First-principles data

PET-OMat-S (machine-learned potential) gives BaO8V2Zr (P-3m1, trigonal) a shear modulus (Hill average) of 26.92 GPa, a Young's modulus (Hill average) of 70.61 GPa, an elastic constant C11 of 118.8 GPa, an elastic constant C12 of 60.22 GPa, an elastic constant C13 of 34.38 GPa and an elastic constant C33 of 84.21 GPa. DFT-PBEsol gives CsRbCd2P2 (P4mm) a bulk modulus of 24 GPa. DFT-r2SCAN predicts that Br6Cs2GePb (R-3, rhombohedral) (under 3 GPa pressure) has a lowest optical phonon at the zone centre (negative if imaginary) of 14.38 cm⁻¹. DFT-HSE06 gives Mg4VPAs6 (Cm) an energy of formation of -0.3 eV per atom. HISS predicts that Fe2PtPd (P4/mmm) (+1.6% biaxial strain in the (001) plane) (remark: doubtful: it relaxed to a cell whose proportions differ from the given one's by over 8%) has a density of states within about 0.2 eV of the Fermi level of 0.260 states/eV per atom, a spin polarisation near the Fermi level of -40.07 %, a largest spin moment on one atom of 3.598 μB, an energy relative to the unstrained cell of 4.024 meV/atom and a mean in-plane stress, positive in tension of 2.779 GPa. DFT-HSE06 gives HfO8SiTi2 (Imm2, orthorhombic) a density of 5.863 g/cm³, a mean distance to the nearest neighbour of 1.859 Å, a lattice constant a of 6.394 Å, a lattice constant b of 6.443 Å, a lattice constant c of 5.917 Å and a mean distance from the Si site to its 6 nearest neighbours of 1.817 Å. PET-MAD-S 1.6 (machine-learned potential) gives Ge2PbSSeTe (I4mm, tetragonal) (cell parameters taken from Sn2PbSSeTe) (remark: without LO-TO splitting) a top optical phonon of 246 cm⁻¹. PET-OMat-S (machine-learned potential) gives Hf4Nb4AlIn (Cmmm) a volume of 20 Å³ per atom. PET-MAD-S 1.6 (machine-learned potential) gives chalcopyrite zinc silicon nitride (+2% biaxial strain parallel to (110)) an energy relative to the unstrained cell of 11.03 meV/atom and a mean in-plane stress, positive in tension of 8.316 GPa. DFT-HSE06 gives cadmium oxide (P6_3/m, hexagonal) a theoretical smallest direct gap of 1.484 eV. Measurements on CdO (rocksalt, Fm-3m) find a smallest direct gap of 2.3 eV (optical band gap). DFT-r2SCAN gives C2Ge2MoTa3 (P3m1, trigonal) a density of 12.05 g/cm³, a mean distance to the nearest neighbour of 2.306 Å, a lattice constant a of 3.246 Å, a lattice constant c of 12.20 Å and a mean distance from the Ge site to its 12 nearest neighbours of 2.963 Å. DFT-r2SCAN predicts that BaBi2Cu2La (P-3m1, trigonal) has a lowest optical phonon at the zone centre (negative if imaginary) of 56.64 cm⁻¹. DFT-HSE06 predicts that Br3CsLi2 (P-4m2, tetragonal) has a volume of 30 Å³ per atom. DFT-PBEsol predicts that Cd4Se2Te3Zn (Imm2, orthorhombic) has a lowest optical phonon at the zone centre (negative if imaginary) of 29.55 cm⁻¹. DFT-HSE06 predicts that CaNPd (P4/mmm, tetragonal) has a density of states within about 0.2 eV of the Fermi level of 0.431 states/eV per atom and a mean Fermi velocity of 5.959 10⁵ m/s. PET-OMAD-S (machine-learned potential) predicts that CuPtTi (P-6m2, hexagonal) has a volume of 14 Å³ per atom.